Calculated properties

| Crystal | Symmetry | Theory | Result |
|---|---|---|---|
| CuTa2O6 | P42/mnm | r2SCAN+U | heat of formation -2.64 eV atom⁻¹ |
| Ir8Ta(110) surface | I4/mmm, #139 | r²SCAN | γ_surf 2.99 J/m² |